DFT results

periclase (magnesium oxide), Mg-site vacancy adjacent to a Mg-site vacancy (V_Mg–V_Mg), charge -2, spin 1, about D2h symmetry, nucleus: Mg with 6 O at 2.01 to 2.16 Å, 2.04 Å from the atom with the most spin, mean of 4 alike by PBEsol on HSE06 geometries -> ²⁵Mg NQCC -3.02 MHz, net unpaired spin inside the atomic Voronoi polyhedron 0.001 electrons